r2SCANh gives Cu<sub>2</sub>ZnHfS<sub>4</sub> in No. 82 a computed smallest direct gap of 2.596 eV.
PET-OMAD-S (machine-learned potential) gives KTlCa2Br6 in R3 a bulk modulus of 21 GPa.
r2SCAN meta-GGA gives Ni<sub>5</sub>Co<sub>2</sub>Cu<sub>4</sub> in No. 8 a density of states within about 0.4 eV of the Fermi level of 0.849 states/eV per atom, a spin polarisation near the Fermi level of -63.70 % and a largest spin moment on one atom of 2.075 μB.
MACE-MPA-0 (machine-learned potential) predicts that CoPdSi in No. 129 has a formation energy of -0.4 eV per atom.
DFT (PBEsol) gives RbNiO<sub>6</sub>I in No. 149 (remark: doubtful) a hole mass (harmonic mean over directions) of 4.202 m_e.
MACE-MPA-0 (machine-learned potential) gives Sc<sub>3</sub>HfCo<sub>4</sub> in No. 47 (-1.5% biaxial strain parallel to (001)) a volume of 15 Å³ per atom.
MACE-MPA-0 (machine-learned potential) gives CaIn<sub>3</sub> in No. 221 a shear modulus (Hill average) of 18.09 GPa, a Young's modulus (Hill average) of 45.20 GPa, an elastic constant C11 of 50.32 GPa, an elastic constant C12 of 19.94 GPa, an elastic constant C44 of 20.32 GPa and a Poisson's ratio (Hill average) of 0.249.
rSCAN predicts that FeAu in Pm-3m (remark: not the ground state; doubtful) has a mean Fermi velocity of 2.701 10⁵ m/s.